DFT results

| Compound | System | Method | Remark | Adsorption energy (negative if bound) [eV] |
|---|---|---|---|---|
| hexafluorobutadiene adsorbed on hydroxylated α-Al2O3(0001), with 15.3 bridging OH per nm² | adsorbed as the whole molecule, 0.73 per square nanometre | r2SCAN+rVV10 | not checked against measurements | -0.70 |
| Co(acac)3 adsorbed on bare Cu(111) | coverage 0.67 per nm², intact | r2SCAN+rVV10 | this method missed its lab check; partly dissociated, with a bond stretched by over 18% | -1.78 |
| H2O adsorbed on the Ru(0001)(2×2)-O surface with O in hcp hollows at 1/4 ML | adsorbed as the whole molecule, 0.99 per square nanometre | RPA@PBEsol//r2SCAN+rVV10 | not checked against measurements | -0.77 |
| SiMe3(OMe) adsorbed on β-Si3N4(0001) with 6.0 F and 6.0 NH per nm² | adsorbed as the whole molecule, 0.67 per square nanometre | rev-vdW-DF2//r2SCAN+rVV10 | not checked against measurements | -0.43 |
| ZnEt2 adsorbed on hydroxylated wurtzite ZnO(10-10), with 3.0 terminal OH, 3.0 bridging OH and 3.0 H2O per nm² | adsorbed as the whole molecule, 0.75 per square nanometre | ωB97M-V//r2SCAN+rVV10 | not checked against measurements | -0.79 |
| SiMe3(OMe) adsorbed on α-quartz SiO2(0001) with 9.7 geminal silanols per nm² | adsorbed as the whole molecule, 0.70 per square nanometre | CCSD(T)-corrected RPA+rSE//r2SCAN+rVV10 | not checked against measurements | -0.56 |
| CO2 on the chlorinated monoclinic HfO2(-111) slab, terminal Cl at 2.3 nm⁻² and bridging Cl at 6.9 nm⁻² | adsorbed as the whole molecule, 0.76 per square nanometre | rev-vdW-DF2//r2SCAN+rVV10 | not checked against measurements | -0.19 |
| SiH3(NEt2) adsorbed on bare NiSi(010), in the setting Pnma, whose b is the shortest axis | adsorbed as the whole molecule, 0.89 per square nanometre | vdW-DF2 | not checked against measurements; the thin slab distorts; the surface is metastable, as it has a lower form | -0.37 |